Within HSE06 on r2SCAN geometries, an O atom (bonded to 1 Ga and 2 Zn; 2.59 Å from the defect) at interstitial H (charge -1; as a hydroxyl; nearest metals In at 2.5 Å, In at 2.5 Å, Zn at 2.9 Å, In at 2.9 Å and Zn at 3.0 Å) in amorphous indium gallium zinc oxide with an atomic ratio of In:Ga:Zn = 2:1:3 (remark: such values missed their lab check; a learned potential made the glass; metals trap two of the electrons, and in HSE06 such forms are almost never as stable as charge +1; includes a lasting rearrangement of the glass) is found to have an oxygen-17 quadrupolar coupling C_Q of 4.28 MHz.
An O atom (bonded to 1 In and 3 Zn; 3.17 Å from the defect) at interstitial H (charge -1; as a hydroxyl; nearest metals Zn at 2.2 Å, Zn at 2.5 Å, Zn at 2.6 Å, In at 2.8 Å and In at 2.9 Å) in amorphous In-Zn-O with In:Zn = 1:2 was studied in r2SCAN meta-GGA (remark: such values missed their lab check; a learned potential made the glass; it may ionize in a larger cell; metals trap two of the electrons, and in HSE06 such forms are almost never as stable as charge +1), where its oxygen-17 quadrupolar coupling C_Q equals 3.68 MHz and its electric field gradient asymmetry parameter equals 0.65.
An O atom (bonded to 4 In; 3.47 Å from the defect) at an O vacancy (charge +2; the missing O was bonded to 2 In and 2 Zn; nearest metals Zn at 1.8 Å, Zn at 2.0 Å, In at 2.4 Å, In at 2.4 Å and Ga at 3.1 Å) in amorphous indium gallium zinc oxide with an atomic ratio of In:Ga:Zn = 5:1:3 was studied in HSE06 on r2SCAN geometries (remark: such values missed their lab check; a learned potential made the glass; includes a lasting rearrangement of the glass), where its oxygen-17 quadrupolar coupling C_Q equals -3.92 MHz.
Within r2SCAN meta-GGA, an O atom (bonded to 3 In; 2.62 Å from the defect) at interstitial H (charge -1; as H on metal; nearest metals In at 1.7 Å, In at 2.0 Å, In at 3.1 Å, In at 3.5 Å and Ga at 3.7 Å) in amorphous In-Ga-Zn oxide (In:Ga:Zn = 10:1:1) (remark: such values missed their lab check; a learned potential made the glass; usually not the lowest form at this charge) is found to have an oxygen-17 quadrupolar coupling C_Q of 3.38 MHz and an electric field gradient asymmetry parameter of 0.34.
An O atom (bonded to 3 In and 1 Zn; 3.72 Å from the defect) at an O vacancy (charge 0; the missing O was bonded to 1 In and 3 Zn; nearest metals In at 1.7 Å, Zn at 1.8 Å, Zn at 2.1 Å, Zn at 2.5 Å and In at 3.3 Å) in amorphous In-Zn-O with In:Zn = 1:3 was studied in r2SCAN meta-GGA (remark: such values missed their lab check; a learned potential made the glass; it may ionize in a larger cell), where its oxygen-17 quadrupolar coupling C_Q equals -2.34 MHz and its electric field gradient asymmetry parameter equals 0.74.
An O atom (bonded to 2 In and 1 Ga; 3.15 Å from the defect) at an O vacancy holding one H (charge +1; as H on metal; the missing O was bonded to 3 In; nearest metals In at 2.1 Å, In at 2.2 Å, In at 2.9 Å, In at 3.7 Å and In at 3.7 Å) in amorphous indium gallium zinc oxide with an atomic ratio of In:Ga:Zn = 4:1:1 was studied in LAK on r2SCAN geometries (remark: such values missed their lab check; a learned potential made the glass), where its oxygen-17 quadrupolar coupling C_Q equals 3.64 MHz.
An O atom (bonded to 3 Ga; 3.16 Å from the defect) at an O vacancy holding one H (charge +1; as H on metal; the missing O was bonded to 3 Ga; nearest metals Ga at 2.0 Å, Ga at 2.1 Å, Ga at 2.2 Å, In at 3.5 Å and In at 3.7 Å) in amorphous In-Ga-O with In:Ga = 1:5 was studied in HSE06 on r2SCAN geometries (remark: such values missed their lab check; a learned potential made the glass), where its oxygen-17 quadrupolar coupling C_Q equals 5.66 MHz.
Within LAK on r2SCAN geometries, an O atom (bonded to 1 In, 1 Ga and 1 Zn; 2.67 Å from the defect) at an O vacancy with one H 3.5 Å away (charge -1; as H on metal; the missing O was bonded to 1 In and 2 Ga; the metals nearest to the vacant site are In at 1.5 Å, Ga at 1.7 Å, In at 2.6 Å, Ga at 2.9 Å and Ga at 3.2 Å) in amorphous indium gallium zinc oxide with an atomic ratio of In:Ga:Zn = 1:2:1 (remark: such values missed their lab check; a learned potential made the glass; metals trap two of the electrons, and in HSE06 such forms are almost never as stable as charge +1) is found to have an oxygen-17 quadrupolar coupling C_Q of 5.08 MHz.
An O atom (bonded to 3 Ga at 1.87 to 1.92 Å) in amorphous Ga-Zn-O with Ga:Zn = 1:5 (pristine structure from quench run 7) was studied in LAK on r2SCAN geometries (remark: such values missed their lab check; a learned potential made the glass), where its oxygen-17 quadrupolar coupling C_Q equals 4.17 MHz.
An O atom (bonded to 1 Ga and 2 Zn; 2.75 Å from the defect) at an O vacancy (charge +2; the missing O was bonded to 1 Ga and 2 Zn; nearest metals Zn at 1.9 Å, Ga at 2.4 Å, Zn at 2.4 Å, Ga at 2.7 Å and Zn at 2.8 Å) in amorphous Ga-Zn-O with Ga:Zn = 1:1 was studied in LAK on r2SCAN geometries (remark: such values missed their lab check; a learned potential made the glass), where its oxygen-17 quadrupolar coupling C_Q equals 4.78 MHz.
An O atom (bonded to 2 In and 1 Ga; 3.36 Å from the defect) at an O vacancy with one H 2.2 Å away (charge -1; as H on metal; the missing O was bonded to 4 In; the metals nearest to the vacant site are In at 1.8 Å, In at 2.0 Å, In at 2.4 Å, In at 2.6 Å and In at 3.7 Å) in amorphous indium gallium zinc oxide with an atomic ratio of In:Ga:Zn = 3:1:1 was studied in HSE06 on r2SCAN geometries (remark: such values missed their lab check; a learned potential made the glass; it may ionize in a larger cell; metals trap two of the electrons, and in HSE06 such forms are almost never as stable as charge +1), where its oxygen-17 quadrupolar coupling C_Q equals 5.53 MHz.
Within r2SCAN with semicore states, an O atom (bonded to 2 In and 1 Ga at 1.83 to 2.10 Å) in amorphous indium gallium zinc oxide with an atomic ratio of In:Ga:Zn = 2:3:1 (pristine structure from quench run 4) (remark: such values missed their lab check; a learned potential made the glass) is found to have an oxygen-17 quadrupolar coupling C_Q of 5.65 MHz.
An O atom (bonded to 2 In, 1 Ga and 1 Zn; 3.12 Å from the defect) at an O vacancy (charge +2; the missing O was bonded to 2 Ga and 2 Zn; nearest metals Ga at 2.1 Å, Zn at 2.2 Å, Zn at 2.3 Å, Ga at 2.4 Å and In at 3.4 Å) in amorphous InGaZnO4 (cooled at 3 K/ps) was studied in LAK on r2SCAN geometries (remark: such values missed their lab check; a learned potential made the glass), where its oxygen-17 quadrupolar coupling C_Q equals -2.33 MHz.
An O atom (bonded to 3 In and 1 Zn; 3.08 Å from the defect) at an O vacancy holding one H (charge -1; as H on metal; the missing O was bonded to 3 In; nearest metals In at 1.8 Å, In at 2.1 Å, In at 2.7 Å, In at 3.5 Å and In at 3.6 Å) in amorphous In-Zn-O with In:Zn = 2:1 was studied in HSE06 on r2SCAN geometries (remark: such values missed their lab check; a learned potential made the glass; it may ionize in a larger cell; metals trap two of the electrons, and in HSE06 such forms are almost never as stable as charge +1), where its oxygen-17 quadrupolar coupling C_Q equals -2.15 MHz.
An O atom (bonded to 3 In and 1 Ga; 3.99 Å from the defect) at interstitial H (charge +1; as a hydroxyl; nearest metals Ga at 2.2 Å, In at 2.6 Å, In at 2.6 Å, In at 2.7 Å and In at 2.7 Å) in amorphous In-Ga oxide (In:Ga = 3:1) was studied in LAK on r2SCAN geometries (remark: such values missed their lab check; a learned potential made the glass), where its oxygen-17 quadrupolar coupling C_Q equals 2.46 MHz.
Within LAK on r2SCAN geometries, an O atom (bonded to 1 Ga and 3 Zn; 3.36 Å from the defect) at interstitial H (charge -1; as a hydroxyl; nearest metals Ga at 2.5 Å, Zn at 2.6 Å, Zn at 2.7 Å, Zn at 2.8 Å and Ga at 2.8 Å) in amorphous Ga-Zn-O with Ga:Zn = 1:2 (remark: such values missed their lab check; a learned potential made the glass; metals trap two of the electrons, and in HSE06 such forms are almost never as stable as charge +1) is found to have an oxygen-17 quadrupolar coupling C_Q of 3.05 MHz.